Calculated properties

Compound & Space group & System & Theory & Remark & Work function [eV] \\
\hline
Pd3Te2 & Cmcm & (110) surface, 3.7 Å film & LDA & - & 4.74 \\
Pt3Sn & P63/mmc & (0001) surface, 6.9 Å film & PBEsol & - & 5.23 \\
CoFeSi & - & thin (010)-oriented layer, about 7 Å thick, with Hf for the outermost Co & r²SCAN & doubtful & 3.70 \\
AlCr$_{4}$GeC$_{2}$ & P$\bar{6}$m2, no. 187 & (11$\bar{2}$0) surface plane, 4.3 Å film & HSE06 & - & 3.97 \\
Zr$_{12}$S$_{6}$Se$_{17}$Cl & - & freestanding sheet & vdW-DF-cx & doubtful & 5.12 \\
La3Pd3Ge & - & (010) film, about 9 Å thick (on the ordered crystal's own axes), with Sc for the outermost La & PBEsol & - & 3.56 \\
Ga$_{2}$ZnY$_{3}$ & P4/mmm, no. 123 & (110) surface plane, 5.0 Å film & HSE12s & - & 3.24 \\
TaPd2Cu & P4/mmm & (110) surface, 6.0 Å film & HSE06 & - & 4.53 \\
Pd5Au4Ag2 & P-1 & (100) surface, 4.8 Å film & HSE06 & - & 5.12 \\
Sc2Pd4ZnIn & R-3m & (10-10) surface, 6.5 Å film & r²SCAN & - & 3.74 \\
MnCrV$_{2}$ & Fm$\bar{3}$m, no. 225 & (110) surface plane, 6.1 Å film & vdW-DF2 & - & 5.04 \\
Ni$_{2}$Zr$_{2}$Sc & P4/mbm, no. 127 & (100) surface plane, 7.3 Å film & HSE06 & - & 3.80 \\
PdFeP & P4/nmm, no. 129 & (100) surface plane, 7.2 Å film & MGGAC & - & 5.08 \\
PoSbBr & P3m1, no. 156 & freestanding sheet, 4 layers & HSE06+D3(BJ) & doubtful & 6.81 \\
In$_{2}$Pd & Fm$\bar{3}$m, no. 225 & (111) surface plane, 7.3 Å film & r2SCAN+D3(BJ) & doubtful & 4.19 \\
Bi$_{2}$SnHg & - & thin (11$\bar{2}$0)-oriented layer, about 9 Å thick ({110} on the underlying cubic axes), with Mg for the outermost Hg & HSE06 & - & 4.21 \\
InZnPt & F$\bar{4}$3m, no. 216 & (110) surface plane, 10.9 Å film & HSE12s+SOC & doubtful & 4.30 \\
Zr2Co2Sn & Cmmm & (100) surface, 5.8 Å film & r²SCAN & - & 4.00 \\
InPtMg & - & thin (110)-oriented layer, about 11 Å thick, with Cd for the outermost In & HSE06 & - & 3.82 \\
MgCu2SnSe4 & Pmn21 & (010) surface, 14.0 Å film & PBEsol & - & 5.07 \\
VGaO2 & R-3m & (11-20) surface, 6.9 Å film & PBEsol & - & 3.95 \\
YSr$_{2}$S$_{3}$ & P$\bar{3}$m1, no. 164 & (11$\bar{2}$0) surface plane, 8.1 Å film & HISS & - & 1.94 \\
Pd$_{2}$SrSi$_{2}$ & - & thin (100)-oriented layer, about 8 Å thick & TM & - & 3.80 \\
Pd$_{3}$Se$_{4}$ & C2/m, no. 12 & (110) surface plane, 10.9 Å film & HSE06 & - & 5.38 \\
InBi (indium bismuthide) & Pmmn, no. 59 & (010) surface plane, 16.9 Å film & r²SCAN & - & 4.01 \\
SnCd$_{4}$Se$_{5}$ & I4/mmm, no. 139 & (001) surface plane, 14.2 Å film & HISS & doubtful: this k-mesh is coarse for a metal & 4.33 \\
Zn$_{2}$Pt$_{2}$Ti & C2/m, no. 12 & (001) surface plane, 13.3 Å film & r²SCAN & - & 4.64 \\
ReWSeS$_{3}$ & - & freestanding sheet & TASK & doubtful & 4.03 \\
CoNi & P-6m2 & (11-20) surface, 3.7 Å film & PBEsol & - & 4.66 \\
ZrS & P4/nmm & (100) surface, 12.5 Å film & LDA & - & 3.19 \\
BaMgAu & - & (101) film, about 12 Å thick (on the ordered crystal's own axes), with Si for the outermost Au & r²SCAN & - & 3.43 \\
Y$_{3}$Te$_{2}$S$_{2}$ & C2/m, no. 12 & (001) surface plane, 21.5 Å film & HSE06 & - & 4.04 \\